Calculated properties

In2Ga2Se3Te (P3m1), neutral In-on-Ga antisite (next to 1 In and 3 Se), 32-atom cell | r²SCAN0 | calculated widest gap near the Fermi level 1.891 eV | calculated gap between filled and empty levels 1.891 eV
ZrSn4S8Se2 (P3m1) | DFT-r2SCAN | calculated widest gap near the Fermi level 0.834 eV | calculated gap between filled and empty levels 0.834 eV